Computed values

Crystal & System & Theory & Remark & Result \\
\hline
free-standing (101) slab of polar orthorhombic (Pca21) HfO$_{2}$ with 6 cation layers & polar along c, added OH⁻/H⁺ ion pairs at 1 per 36 Å² cell, anion on the positive face and cation on the negative & PBEsol on r²SCAN+rVV10 geometries & not checked against measurements & surface energy (mean of both faces, relative to the crystal and free H2O at 0 K) 1.25 J/m^2; formation energy relative to monoclinic P21/c bulk and gas-phase H$_{2}$O at 0 K 533.9 meV per cation; parent bulk phase energy with the monoclinic (P21/c) bulk set to zero 60.0 meV per cation; reaction energy relative to the bare film per pair of charges added to the surfaces, with uptake of H$_{2}$O (negative if favorable) -3.175 eV \\
free-standing (110) slab of polar orthorhombic (Pca21) ZrO$_{2}$ with 8 cation layers & c-axis polarization, 5 H$_{2}$O added to each side of the slab, in-plane cell area 37 Å² & r²SCAN+rVV10 & this method missed its lab check & surface energy (mean of both faces, relative to the crystal and free H2O at 0 K) -0.94 J/m^2; adsorption energy per H$_{2}$O relative to the bare film (negative if favorable) -1.313 eV \\
a free-standing (001) film of 6 cation layers cut from monoclinic (P21/c) Hf0.5Zr0.5O2 & Hf and Zr in alternate planes, at +1.5% biaxial strain, bare & PBEsol on r²SCAN+rVV10 geometries & not checked against measurements & surface energy (mean of both faces, relative to the equally strained crystal) 1.65 J/m^2; ΔE vs. unstrained bulk m-phase (P21/c) 492.1 meV per cation; parent-crystal energy at the film's strain, referenced to the bulk monoclinic P21/c phase at zero strain 22.3 meV per cation; absolute vacuum-level difference between the two surfaces 0.08 eV \\